Task: estimate the PET-MAD-S 1.6 (machine-learned potential) result for MgPbSSe (space group No. 166) (remark: without LO-TO splitting).
Answer: highest zone-center phonon 319 cm-1

Q: What does DFT-r2SCAN give for In2PAs (space group No. 6) (biaxially strained by +1% in the (100) plane)?
A: The calculated smallest direct gap is 0.419 eV.

Task: estimate the DFT-r2SCAN result for Zn4Cu3Ag (space group No. 123) (+0.75% strain applied along the [001] axis) (remark: doubtful: the k-mesh, or the interpolation on it, may be too coarse).
Answer: shortest distance from Ag to its first shell of neighbours 2.672 Å and mean transverse strain -0.318 %

Q: What does DFT-PBEsol give for CaSrN4 (space group No. 5) (P = 2 GPa)?
A: The density of states within about 0.2 eV of the Fermi level is 0.415 states/eV per atom.

Task: estimate the DFT-r2SCAN result for Sr2TiNbO6 (space group Fm-3m).
Answer: density 5.437 g/cm³, mean distance to the nearest neighbour 2.147 Å, lattice constant a 7.954 Å and mean distance from the Ti site to its 6 nearest neighbours 1.977 Å

Q: What does MS2 give for GaFe6Si (space group No. 187) (remark: doubtful: it includes the strain energy of another functional's geometry)?
A: The formation energy is -0.16 eV/atom.

Task: estimate the DFT-PBEsol result for ScCl3 (space group No. 176).
Answer: shear modulus (Hill average) 7.54 GPa, Young's modulus (Hill average) 18.40 GPa, elastic constant C11 6.64 GPa, elastic constant C12 1.68 GPa and elastic constant C13 6.21 GPa

Task: estimate the DFT-HSE06 result for La6GeTe3S2 (space group C2/m) (+1.2% uniaxial strain along [010]).
Answer: density of states within about 0.4 eV of the Fermi level 0.370 states/eV per atom, energy relative to the unstrained cell 1.054 meV/atom and uniaxial stress, positive in tension 0.879 GPa